Simulation summary

compound	symmetry	case	theory	atomic volume [Å^3/atom]
orthorhombic CsHO	Cmc2_1	(001) biaxial strain, ε = -1.5%	PBEsol	17
hexagonal V2NP	P6_3/mmc	-	optB88-vdW	11
orthorhombic ordered RbCuTe0.5Se0.5	Amm2	-	PBEsol	34
monoclinic ordered SrSe0.6S0.2Te0.2	Cm	-	r2SCAN	32